Computed values

According to DFT (r2SCAN), CaMnPb (P$\bar{6}$2m, #189) has a magnetic moment of 0.00 μB per atom.
According to DFT (r2SCAN), LiScTiO4 (Cm) has a magnetic moment of 0.00 μB per atom.
According to r2SCAN+rVV10, PbThF$_{6}$ (Pc, #7) has a magnetic moment of 0.00 μB per atom.
According to DFT (r2SCAN), Na$_{2}$ThGe$_{2}$O$_{7}$ (P$\bar{1}$, #2) has a magnetic moment of 0.00 μB per atom.
At the DFT (r2SCAN) level, LiNiPdSi (F$\bar{4}$3m, #216) shows a magnetic moment of 0.00 μB per atom.
According to r2SCAN+rVV10, K$_{2}$Pt (Fm$\bar{3}$m, #225) has a magnetic moment of 0.00 μB per atom.
According to r2SCAN+U, Cs$_{2}$CeGaI$_{6}$ (Fm$\bar{3}$m, #225) (remark: the magnetic order is undecided) has a magnetic moment of 0.10 μB per atom.
According to DFT (r2SCAN), Li$_{2}$NiCu$_{3}$ (R$\bar{3}$m, #166) has a magnetic moment of 0.00 μB per atom.
At the DFT (r2SCAN) level, MnFeAl$_{4}$ (F222, #22) shows a magnetic moment of 0.17 μB per atom.
At the DFT (r2SCAN) level, HfPdGa (P-62m) shows a magnetic moment of 0.00 μB per atom.
According to DFT (PBE), AgCl$_{3}$ (C2, #5) has a magnetic moment of 0.00 μB per atom.
According to DFT (r2SCAN), Lu$_{2}$PtS$_{4}$ (Cmmm, #65) has a magnetic moment of 0.00 μB per atom.
At the r2SCAN+D4 level, Ag$_{4}$SO$_{4}$ (I$\bar{4}$, #82) shows a magnetic moment of 0.00 μB per atom.
According to r2SCAN+U, CdNiAlO$_{4}$ (C2/c, #15) has a magnetic moment of 0.00 μB per atom.
At the DFT (r2SCAN) level, Sc₃ZnB₄ (#47) shows a magnetic moment of 0.00 μB per atom.
At the DFT (r2SCAN) level, Ti$_{3}$O (Cmmm, #65) shows a magnetic moment of 0.00 μB per atom.
According to r2SCAN+U, RbFeF$_{6}$ (R$\bar{3}$, #148) has a magnetic moment of 0.00 μB per atom.
At the DFT (PBE) level, Ba$_{2}$CdP$_{2}$ (Cmc2$_{1}$, #36) shows a magnetic moment of 0.00 μB per atom.
According to r2SCAN+U, ZnCoF$_{6}$ (R$\bar{3}$, #148) has a magnetic moment of 0.00 μB per atom.
At the DFT (r2SCAN) level, PtGa (P213) shows a magnetic moment of 0.00 μB per atom.
At the r2SCAN+rVV10 level, EuAsO$_{4}$ (I4$_{1}$/amd, #141) (remark: the magnetic order is undecided) shows a magnetic moment of 1.00 μB per atom.
At the DFT (r2SCAN) level, Os$_{2}$MnGa (Fm$\bar{3}$m, #225) shows a magnetic moment of 0.00 μB per atom.
At the DFT (r2SCAN) level, Li$_{6}$BN$_{3}$ (P6$_{3}$/m, #176) shows a magnetic moment of 0.00 μB per atom.
According to r2SCAN+U, NiMn$_{3}$O$_{8}$ (R$\bar{3}$m, #166) has a magnetic moment of 0.00 μB per atom.